Simulation summary

Within r2SCAN+D3(BJ), C32H34N2O2Te2 (P-1) (remark: doubtful) is found to have an electron band mass of 2.69 m₀.
Within PET-MAD-S 1.6 (machine-learned potential), Sn2Pd3Ag3 (R3m) is found to have a C44 of 20.80 GPa, an isotropic Poisson ratio (VRH) of 0.413, a speed of sound (longitudinal, polycrystalline) of 3.652 km s⁻¹, an aggregate shear-wave velocity V_S of 1.407 km s⁻¹ and an elastic-constant Debye temperature T_D of 183.7 K.
ordered SnHgTe0.75Se1.25 (Cmm2) was studied in PET-OMat-S (machine-learned potential) (remark: doubtful: it includes the strain energy of another functional's geometry), where its ΔH_f equals -0.15 eV/atom.
Within SevenNet-0+D3(BJ) (machine-learned potential), ordered MgMnS1.5Se0.5 (Cm) (+3% axial strain in the [001] direction) is found to have a ΔE vs. the undeformed cell of 3.714 meV/atom and a σ (uniaxial, tension positive) of 1.810 GPa.
Al2Ga4N5P (Cm) was studied in hybrid DFT (HSE06), where its strong-absorption onset (α = 10 μm⁻¹) equals 4.157 eV, its spectral reflectance at 589 nm equals 17.79 %, its 589 nm refractive index equals 2.459, its 589 nm extinction coefficient equals 0.005, its 193 nm refractive index equals 2.995 and its 193 nm extinction coefficient equals 1.191.
Within HSE12, ordered RbMg0.5Hg0.5F3 (Fm-3m) is found to have a theoretical band-gap energy of 5.69 eV.
Within DFT-PBEsol, Sr4In2N (I41/amd) is found to have an average volume per atom of 29.1 Å3/atom.
Within hybrid DFT (HSE06), CrZrAs (Pnma) (at the lattice parameters of ZrCrP) is found to have a DOS within ~0.4 eV of E_F of 0.242 states/eV per atom and a largest local spin magnetic moment μ_spin of 3.259 μ_B.